crystal	symmetry	case	functional	remark	result
3C-SiC (space group F-43m) with 0.926% of the C atoms replaced by As (4.5×10²⁰ cm⁻³)	-	periodic array of neutral dopants, at the undoped r2SCAN lattice, no spin-orbit coupling	LAK on r2SCAN geometries	not checked against measurements	Fermi level position above the CBM (pristine host, same electron density, compensating jellium) 0.296 eV
Mo(acac)3 adsorbed on the Mo(110) surface	-	acac: acetylacetonate	rev-vdW-DF2	-	longest intra-adsorbate C-H bond length 1.16 Å; longest intra-adsorbate Mo-O bond length 2.11 Å
baddeleyite-type hafnium(IV) oxide	-	F_i–Sn_Hf pair, charge -3, atom: O with 3 Hf at 1.99 to 2.89 Å, 1 Sn at 2.32 Å, 1 F at 2.39 Å and 1 O at 2.40 Å, 2.3 Å from the defect	HSE06 ΔSCF on r2SCAN geometries	such values missed their lab check	O 1s core-level shift relative to the same site in the perfect crystal -1.48 eV; O 1s core-level shift with respect to the site-averaged pristine bulk value -1.74 eV
aqueous-phase acidic Si–Br hydrolysis with H3O⁺ in a Si(SiH3)3–Br cluster representing silicon after halogen etching	-	3 further explicit waters, etchant at 1 mol/L, associative path	DLPNO-CCSD(T)/CBS//B3LYP-D4 plus ωB97M-V/SMD solvation	this method missed its lab check; the change with temperature is unreliable; rough, as its top isn't a saddle; probably too high, as the hydronium must stay beside the bond	common logarithm of the transition-state theory (TST) rate per bond per second in 1 molar etchant at 80 °C -3.9; common logarithm of the transition-state theory (TST) rate per bond per second in 1 molar etchant at 160 °C -2.7
amorphous oxide with a metal composition of In:Ga:Zn = 1:2:1	-	Zn atom (bonded to 4 O; 3.99 Å from the defect) at an O vacancy (charge 0; the missing O was bonded to 3 Ga; nearest metals Ga at 1.6 Å, Ga at 1.6 Å, Ga at 2.4 Å, Ga at 3.2 Å and Zn at 3.4 Å)	HSE06 on r2SCAN geometries	such values missed their lab check; a learned potential made the glass	⁶⁷Zn NQCC (C_Q) -17.8 MHz
w-AlN:Sc with Sc at 8.33% of cation sites	-	stress-free, one quasi-random Al44Sc4N48 cell, uniform polarization reversal through the layered hexagonal structure	r2SCAN+rVV10	-	spontaneous polarization Ps (half the switched charge along c) 129.3 μC/cm2; anion switching displacement relative to the cations (mean) 1.155 Å; path-averaged effective charge of an anion -2.98 e
gas-phase ion-pair formation e⁻ + As(SiMe3)Cl2 → AsCl2⁻ + SiMe3⁺ + e⁻	-	-	B2GP-PLYP-D3(BJ)//ωB97X-D3(BJ)	not checked against measurements; a ground state's spin is unsure	minimum energy thermochemically required for the reaction at 0 K 7.23 eV
Al-terminated RuAl(100) slab with adsorbed cyclo[CH2CH2CH2CHCH]	-	-	r2SCAN+rVV10//rev-vdW-DF2	the same calculation in rev-vdW-DF2 missed its lab check on binding energies	harmonic ΔG_ads at 200 °C, 10 Pa 0.43 eV; harmonic ΔG_ads at 300 °C, 10 Pa 0.71 eV; harmonic ΔG_ads at 400 °C, 10 Pa 0.99 eV
SiO2 on the polar faces of GaN	-	Ga atom (bonded to 3 N at 2.02 to 2.06 Å and 1 Si at 2.62 Å; 1.6 Å from the defect's centre; 0.3 Å into the GaN from the interface at the Ga face (0001) of GaN) at an O vacancy (charge 0; 1.2 Å into the amorphous SiO2 from the interface at the Ga face (0001) of GaN) in a stack	r2SCAN ΔSCF on HSE06 geometries	atoms' shifts narrowly missed their lab check; one small model of the interface	ΔBE(Ga 2p) vs. the interior average of defect-free GaN -0.12 eV
gaseous InFI⁺	-	singlet, cation of: fluoroiodoindium	ωB97X-D3(BJ)	-	In–F distance 1.864 Å; In–I distance 2.488 Å; ∠F–In–I 180 degrees
an isolated pair of neutral C and Te atoms	-	lowest electronic state found, spin-unrestricted	scalar-relativistic r2SCAN	-	⟨S**2⟩ at r = 1 Å 2.01; ⟨S**2⟩ at r = 1.1 Å 0.00; ⟨S**2⟩ at r = 1.2 Å 0.00; ⟨S**2⟩ at r = 1.3 Å 0.00; ⟨S**2⟩ at r = 1.4 Å 0.00; ⟨S**2⟩ at r = 1.5 Å 0.00
interstitial oxygen in amorphous indium gallium oxide (In:Ga = 1:2)	-	mean over sites, Fermi level at the conduction band minimum, against ½O2	DFT-HSE06	a learned potential made the glass; not checked against measurements, and a related check on crystals missed	defect formation energy E^f[X^q] for q = 0 1.04 eV; defect formation energy E^f[X^q] for q = -2 -1.38 eV
wurtzite CdSe	P63mc	As on Cd's site	DD-RSH-CAM	-	nearest-neighbour distance dNN of As (neighbour: Se), charge +3 2.35 Å; displacement of As from the lattice site in charge state +3 0.01 Å; nearest-neighbour distance dNN of As (neighbour: Se), charge +2 2.47 Å; displacement of As from the lattice site in charge state +2 0.01 Å; nearest-neighbour distance dNN of As (neighbour: Se), charge +1 2.56 Å; displacement of As from the lattice site in charge state +1 0.03 Å
5-cation-layer CeO2(111) slab (fluorite, Fm-3m) in vacuum	-	bare	r2SCAN+rVV10	not checked against measurements	surface stress along the 7.67 Å cell edge (tensile positive) 3.58 N/m; surface stress ⊥ 7.67 Å cell edge (+ tensile, − compressive) 3.57 N/m; absolute off-diagonal component of the surface stress tensor, with one axis along the 7.67 Å cell edge 0.00 N/m
H-Ge(110) surface with each top Ge atom singly terminated	-	etch step (*Ge)(*GeH)2GeH + H2O(g) → (*GeH)2GeH(OH) + *GeH (H2O breaking the Ge-Ge back bond), 1.36 nm² cell	r2SCAN+rVV10	this method missed its lab check on barriers; a higher saddle may lie on the way; the saddle covers only a later part of the step; the saddle covers only part of the step	ΔE‡_rev 0.65 eV
a-InGaZnO4 (6.9 OH/nm²)	-	In atom (in C2H7InNO; bonded to O and N, and to 2 O of the surface) of the adsorbed product of the step O-In(NMe2)2* + H2O → O-In(NMe2)(OH)* + HNMe2 (earlier: In(NMe2)3 monomer binds at O-H and loses NMe2 as HNMe2), coverage 0.86 per nm²	PBEsol ΔSCF on r2SCAN+rVV10 geometries	not checked against measurements; one small patch, and a learned potential made the glass; the surface is metastable, as it has a lower form; the product may have lower forms	core-level In 3d5/2 binding-energy shift (relative to In bonded to 3 N in gaseous In(NMe2)3) -0.32 eV
Hf-doped wurtzite Al0.75Sc0.25N with Hf on 6.25% of cation sites and charge-compensating vacancies on 2.08% of cation sites	-	(0001) film at -3% biaxial strain, one quasi-random Al32Sc12Hf3N48 cell	r2SCAN+rVV10	not checked against measurements	static relative permittivity εr normal to c at constant strain 9.27; static dielectric constant along c at fixed strain 13.02
polar orthorhombic (Pca21) ZrO2 with Ba on 3.12% of the cation sites and compensating vacancies on 1.56% of the O sites	-	(111) film at -3% biaxial strain, one quasi-random Zr31BaO63 cell, single domain, axis 1 the long one and 3 along the polarization as counted from fluorite	r2SCAN+rVV10	not checked against measurements	stiffness coefficient C44 88 GPa; stiffness coefficient C55 96 GPa; stiffness coefficient C66 124 GPa
the gas-phase oxidative addition RhCl(CO)2 + HI → RhHClI(CO)2	-	-	r2SCAN-D4//ωB97X-D3(BJ)	the same calculation in ωB97M-V missed its lab check on activation energies	activation enthalpy at 298 K relative to the separated reactants on the singlet surface -57.0 kJ/mol
hydrogen interstitial (H_i) in amorphous Ga2O3	-	mean over sites	r2SCAN + transition-state theory	a learned potential made the glass; not checked against measurements	log10(k/s⁻¹) for the lowest-barrier M–H → hydroxyl conversion at 100 °C, q = -1 -3.2; log10(k/s⁻¹) for the lowest-barrier M–H → hydroxyl conversion at 250 °C, q = -1 1.5; log10(k/s⁻¹) for the lowest-barrier M–H → hydroxyl conversion at 400 °C, q = -1 4.2
hydroxylated α-Al2O3(0001), with 15.3 bridging OH per nm²	-	C atom (in a molecule with no bond to the surface; bonded to 2 O and C) of intact adsorbed acetic acid, coverage 0.73 per nm²	HSE06 ΔSCF on r2SCAN+rVV10 geometries	less sure, as electrons probably drifted into a level that the hole pulls down	BE(C 1s) relative to E_vac of the surface prior to adsorption (single-line experimental calibration) 293.88 eV
gas-phase ligand-exchange reaction Rh(CH2CHCH2)3 + SiH2Cl2 → RhH(CH2CHCH2)2 + SiHCl2CH2CHCH2	-	-	ωB97X-D3(BJ)	-	length of the first reactant's rhodium–carbon bond undergoing reaction 2.13 Å; Mayer bond order of the first reactant's reacting rhodium–carbon bond 1.77; q(Rh) (Hirshfeld, reactant 1) 0.39 e; bond distance d(Si–H) (reactant 2, reacting bond) 1.47 Å; second-reactant Mayer bond order for the Si–H bond that undergoes reaction 0.94; Hirshfeld charge on Si in the second reactant 0.35 e
bare (110) face of tungsten	-	inhibitor layer of butyl(dimethylamino)dimethylsilane (bound by SiMe2(nBu)(NMe2) → SiC8H20N* + ½ H2), 1.48 nm² cell, 0.7 molecules per nm²	r2SCAN+rVV10	-	vdW surface coverage fraction 0.39; largest pinhole diameter 6.4 Å; mean height of the topmost atoms of the molecules above the surface 5.4 Å
the gas-phase reaction ZrCp2Et2 → ZrCp2Et + Et	-	-	r2SCAN-D4//PBE0-D3(BJ)	not checked against measurements	DH_298 (bond dissociation enthalpy) 197.7 kJ/mol